formula; space group; case; theory; lattice thermal conductivity along the c axis at 300 K (BTE, r2SCAN) [W m-1 K-1]
MgZnO2; P-4m2; temperature: 300; r²SCAN; 33.68